Calculated properties

At the DFT (LDA) level, a (0001)-oriented rhombohedral Co<sub>3</sub>Ga<sub>2</sub>Al<sub>2</sub> surface (R-3m, rhombohedral) (19.2 Å slab) shows a density of electronic states g(E) within roughly 0.2 eV on either side of the Fermi level of 0.739 states/eV per atom.
According to TASK, a Ca dopant on a vanadium site in zircon-type scandium vanadate (substituted fraction x = 1/8) has a net spin magnetisation per cell of 3 μB and a maximum spin magnetic moment on a single atom of 0.765 μB.